With r2SCAN-L, we obtain for BiSbSc2Ti2 in I4mm a formation energy of -0.56 eV per atom.
Calculations on Ag7Cu in I4/mmm with optB88-vdW (remark: doubtful: it includes the strain energy of another functional's geometry) yield a formation energy of 0.07 eV per atom.
With LDA, we obtain for GaIn3O in Pm-3m a formation energy of -0.23 eV per atom.
With LDA, we obtain for CoPtCuAl6 in P4mm (remark: doubtful: it includes the strain energy of another functional's geometry) a formation energy of -0.37 eV per atom.